- rutile SnO2 (P42/mnm): GGA-PBEsol (remark: without LO-TO splitting) highest phonon wavenumber at q = 0 (without LO–TO splitting) 733 1/cm; vs experiment: highest zone-centre phonon 782 cm⁻¹ (rutile, single crystal, B2g)
- TiNb4C4 (#87): r²SCAN length of lattice vector a 7.019 Å, lattice parameter c 4.483 Å, mass density 7.029 g/cm^3, avg. NN distance rNN 2.094 Å, minimum distance from C to its nearest neighbors 2.083 Å, longest C–neighbour distance in the first coordination sphere 2.325 Å
- ZnLa2PbO6 (R-3): r²SCAN ΔHf -2.50 eV/atom
- TlNbO4 (#13): HSE ΔHf -1.93 eV/atom
- TaRu2P2 (P-3m1): r²SCAN mass density 9.978 g/cm^3, avg. NN distance rNN 2.328 Å, length of lattice vector a 3.759 Å, lattice parameter c 6.053 Å, average Ru-site bond length (4 nearest neighbors) 2.297 Å
- CrAu5 (#12), uniaxial ε_[001] = +2%, ε⊥ = 0: r²SCAN net magnetic moment μ 0.00 Bohr magnetons per atom
- LaMn2SiN (#63): HSE calculated band-gap energy 0.15 eV
- Cu4ZnCdSn2S8 (#5), under biaxial strain of +1% in the (001) plane: HSEsol calculated band-gap energy 1.24 eV
- GdCoPb5 (#123), under biaxial strain of +2% in the (001) plane, other dimensions fixed: HSE near-Fermi-level density of states (DOS, window half-width ≈ 0.2 eV) 0.483 states/eV per atom, maximum site-projected spin moment 7.224 Bohr magnetons, energy difference ΔE with respect to the unstrained lattice 7.106 meV atom⁻¹, mean in-plane stress σ∥ (positive = tensile) 1.916 GPa
- filled β-cristobalite-type CsTaN2 (#227): mBJ effective mass of electrons 0.44 m_e
- GdPd2Si2 (#139), -3% [001] uniaxial strain: HSE net magnetic moment μ 1.41 Bohr magnetons per atom
- Li2SnGeS4 (#8), under biaxial strain of -0.5% in the (100) plane: LAK calculated smallest valence-to-conduction band gap at the same k-point 2.687 eV
- SbScO3 (R3m): DSH absorption edge at α = 10 μm⁻¹ 5.584 eV, 589 nm reflectivity 11.45 %, real refractive index (589 nm) 2.023, imaginary part of the refractive index at 589 nm 0.000, real refractive index (193 nm) 2.655, imaginary part of the refractive index at 193 nm 0.644
- CdSnO3 (R-3), R-3 order with 62% unlike pairs: GGA-PBEsol ΔHf -1.37 eV/atom
- BiSeBr (#11), lattice fixed to that of BiSeI: PBE0 calculated band-gap energy 2.57 eV; vs experiment: unstrained BiSeBr (Pnma): optical gap 1.54 eV (light polarised E perpendicular to c)
- MnCu2Sn (#139): GGA-PBEsol (remark: not the ground state) net magnetic moment μ 0.00 Bohr magnetons per atom; vs experiment: MnCu2Sn (Fm-3m): saturation moment per atom 1.02 μB (printed as average moment per Mn atom)